First-principles data

The initial uptake of bis(ethylcyclopentadienyl)ruthenium after the inhibitor (dimethylamino)trimethylsilane (100 Pa; a layer with a one-molecule gap in each cell wherever it stays, which leaves SiOCH with none) on amorphous WO3 with 4.1 OH per nm² (a model of tungsten's native oxide) versus methylated amorphous SiO2 (a model of SiOCH), with 2.8 Si-CH3 and 1.4 OH per nm² (precursor partial pressure 10 Pa) was studied in transition-state theory on r2SCAN+rVV10 (no better than guessing on published processes) (remark: this method missed its lab check on sticking probabilities; first steps on ideal surfaces, not a film's selectivity; one patch of a glass that a learned potential made; the slab may have a lower form; this approach missed its lab check on selectivity; uptake on SiOCH may be too high; uptake on oxidised W may be too low), where its log10 of the uptake rate on oxidised W over that on SiOCH (250 °C) equals -5.2 and its log10 of the uptake rate on oxidised W over that on SiOCH (350 °C) equals -5.3.